Compound, Symmetry, Case, Functional, Calculated E_gap [eV], lab value
MoTaV2Ge2, P4mm, -, DFT-HSE06, 0.00, -
Ra2LaSbO6, R-3, lattice fixed to that of Ra2LaBiO6, DFT-PBEsol, 3.36, -
HfZrSnSe6, P312, -1.5% biaxial strain in the (0001) plane, r2SCAN+D3(BJ), 0.27, -
Cr2Ni3Pt3, Fmmm, -, PBEsol+SOC, 0.00, -
RhPd3Zn4, P4/mmm, -, DFT-HSE06, 0.00, -
Ag2CdSiSeTe3, Cm, -3.6% (100) biaxial strain, DFT-HSE06, 1.17, -
HPbSI, C2/m, -, DFT-HSE06, 2.63, -
KTaO3, Pm-3m, +3.6% [001]/[110] shear strain, DFT-HSE06, 3.49, KTaO3 (Pm-3m): band gap 3.5 eV (n-type)